formula, space group, method, net moment [μB per atom]
ZrTe₃ (zirconium tritelluride), P2₁/m, r2SCAN+D4, 0.00
Mg₂Al₂Se₄S, P3̄m1, rev-vdW-DF2, 0.00
CsSrLaF₆, I4mm, PBE0, 0.00
Li3Ba2AgBi4, P-4m2, r2SCAN+rVV10, 0.00
HgSb2, P-3m1, r2SCAN+D4, 0.00
CsPO2N2H4, P43212, r²SCAN, 0.00
alpha-cuprous aluminum chloride, -, r²SCAN, 0.00
ScCd₃, P6₃/mmc, r²SCAN, 0.00
1T-TiSe2, P-3m1, r²SCAN, 0.00
ScTaN₂, P6₃/mmc, r²SCAN, 0.00
TlSc₄Se₃, P6₃/mmc, r²SCAN, 0.00
Gd₂GaAsO₇, Imma, r²SCAN, 0.00